DFT results

Crystal; Space group; Case; Theory; Result; experimental value
MgSe; Pm-3n, no. 223; -; r2SCAN meta-GGA; "ρ 2.66 g/cc; energy above the convex hull of competing phases 106 meV atom⁻¹; E_coh per atom 3.49 eV per atom"; "MgSe (phase not stated): cohesive energy 662 kJ/mol (heats of formation); MgSe (rock salt, Fm-3m): density 4.2 g/cm³"
orthorhombic Y2Mo3O12; Pbcn, no. 60; neutral v_O, O-rich; r2SCAN meta-GGA; defect formation enthalpy ΔHf 5.28 eV; -
CoSc5S4; I4/m; -; r2SCAN meta-GGA; "ρ 3.77 g/cc; energy above the convex hull of competing phases 84 meV atom⁻¹; E_coh per atom 5.34 eV per atom; density of states at the Fermi level 0.12 per eV per atom"; -
Sr3MgZrO6; R-3c; -; HSE06 hybrid DFT; theoretical smallest valence-to-conduction band separation at the same k-point 5.73 eV; -
PbSnP4N8; Pc, no. 7; -; HSE06 hybrid DFT; "theoretical smallest valence-to-conduction band separation at the same k-point 3.81 eV; theoretical Eg (with SOC) 3.22 eV"; -
SrZn15TeS15; Pmn2_1, no. 31; -; r²SCANh; V/N 20.8 Å^3/atom; -
Ga4GeSb2Se; I-42m, no. 121; -; r²SCAN+rVV10; bulk modulus 58 GPa; -
LiLa3MgO6; R-3c, no. 167; -; r2SCAN meta-GGA; "ρ 6.32 g/cc; E_coh per atom 6.17 eV per atom"; -